First-principles data

SrN2 [C2/c] by r²SCAN-L -> D(E) averaged from about 0.2 eV below to about 0.2 eV above E_F 0.496 states/eV per atom
Mo2BGe [P63/mmc] by rev-vdW-DF2 -> D(E) averaged from about 0.2 eV below to about 0.2 eV above E_F 0.458 states/eV per atom
MgLu2Al7 [P-4m2] by HISS (remark: doubtful) -> D(E) averaged from about 0.2 eV below to about 0.2 eV above E_F 0.301 states/eV per atom
LiCu3 [Pmm2] by DFT-r2SCAN -> D(E) averaged from about 0.2 eV below to about 0.2 eV above E_F 0.316 states/eV per atom, directionally averaged bare plasma frequency 7.551 eV, mean ρ_0 × λ over crystal directions 8.150 10⁻¹⁶ Ω m²